Crystal; System; Theory; Remark; Result
interstitial Cu in amorphous HfAl2O5; mean over cells' lowest sites; DD-PBE0 on r²SCAN geometries; "not checked against measurements; a learned potential made the glass; a charge between them is left out, as it didn't stay on the guest"; E(+/-) - E_VBM 5.19 eV
magnesium oxide (MgO); Mn_i center; r²SCAN with HSE06 band edges; "a lower state may be missing; less sure for a partly filled d or f shell; an unsure finite-size correction; the host's gap may be too narrow"; "E(3+/2+) - E_VBM 2.04 eV; E_CBM - E(3+/2+) 4.50 eV"